crystal, space group, system, functional, shortest F-Cu distance [Å], distance of F from the nearest ideal Cu site [Å]
Cu, Fm-3m, "F interstitial (F_i), most stable site, F next to 6 Cu", DFT-r2SCAN, 2.06, 1.79